Computed values

We ran r2SCAN+rVV10 with HSE06 band edges on a TaP(103)/Ag3AsS4(010) stack, coincidence cell 2 (remark: this method failed a lab check: a barrier's change between two metals on one substrate) and found that its Schottky barrier to the conduction band is 0.801 eV and its Schottky barrier to the valence band is 0.788 eV. When a Co2AlSi2(01-11)/monoclinic Ga2O3(100) stack is calculated with r2SCAN+rVV10 with HSE06 band edges (remark: this method failed a lab check: a barrier's change between two metals on one substrate), the Schottky barrier to the conduction band is 0.0615 eV and the Schottky barrier to the valence band is 4.11 eV. When the PbZrO3/SrSn0.25Zr0.75O3 heterojunction on a (001) PbZrO3 substrate is calculated with a dielectric-dependent hybrid + spin-orbit coupling (remark: this method failed a lab check: barrier for electrons), the conduction band discontinuity ΔEc (positive if higher in the second layer) is 1.36 eV. When I-42d CuInSe2(101) on R-3c Al2O3(01-12) is calculated with r2SCAN+rVV10, the work of separation (WoS) is 0.461 J m-2, the shortest nearest-neighbour distance across the interface is 2.17 Å and the potential step due to the interface dipole is 0.361 eV. We ran r2SCAN+rVV10 on a film of TaN(11-20) (P-6m2) on Bi2TeO5(100) and found that its shortest nearest-neighbour distance across the interface is 1.94 Å and its potential step due to the interface dipole is -0.0775 eV. When Pnma SrZrO3(001) on F-43m InP(110) is calculated with r2SCAN+rVV10, the work of separation (WoS) is 1.27 J m-2, the shortest nearest-neighbour distance across the interface is 2.15 Å and the potential step due to the interface dipole is -1.77 eV. We ran r2SCAN+rVV10 with HSE06 band edges on a CsCuO(110)/YNiSb(110) heterostructure and found that its valence band discontinuity ΔEv (positive if higher in the film) is -1.50 eV and its conduction band discontinuity ΔEc (positive if higher in the film) is 0.290 eV. We ran r2SCAN+rVV10 on a film of TaSe3(10-1) on LaAsTe(100) (remark: this method failed a lab check: work of separation) and found that its work of separation (WoS) is 0.678 J m-2.